Computed values

clean monoclinic HfO2(001) surface, C atom (bonded to 3 H and Al; one of 2 alike) of intact adsorbed AlMe2Cl, coverage 0.95 per nm² by PBEsol ΔSCF on r2SCAN+rVV10 geometries (remark: not checked against measurements; the surface is metastable, as it has a lower form; a bond of the surface opens) → core-level C 1s binding-energy shift (relative to C bonded to 3 H and Al in gaseous AlMe2Cl) -1.53 eV
WN (space group #221), He interstitial, most stable site, He next to 6 N by r²SCAN (remark: rough, from a coarse k-mesh) → relaxation volume 1.5 Å³
amorphous In-Ga-Zn oxide (In:Ga:Zn = 1:2:1), O atom (bonded to 2 Ga and 1 Zn; to 2 Ga without the defect; 3.16 Å from the defect) at interstitial H (charge -1; as H on metal; nearest metals Ga at 1.5 Å, Zn at 2.3 Å, Ga at 3.1 Å, Ga at 3.2 Å and Ga at 3.2 Å) by r²SCAN (remark: such values missed their lab check; a learned potential made the glass; usually not the lowest form at this charge) → quadrupole coupling C_Q of ¹⁷O -4.98 MHz, field-gradient asymmetry η 0.78
α-cristobalite SiO2(101) surface with 4.9 single silanol groups per nm², surface O atom (bonded to H and Si, and to Ga of the adsorbate; donating an H bond to O; 0.1 Å below the adsorbate-free surface's top heavy atom) beside the adsorbed product of the step O-Ga(NMe2)2* + H → O-Ga(NMe2)(NMeCH2)* + H2 (earlier: Ga(NMe2)3 monomer binds at O-H and loses NMe2 as HNMe2), coverage 0.61 per nm² by r2SCAN on r2SCAN+rVV10 geometries (remark: the product may have lower forms) → Bader charge of O (ground state) -1.46 e, Bader charge of O (with the core hole, counting its charge) -0.93 e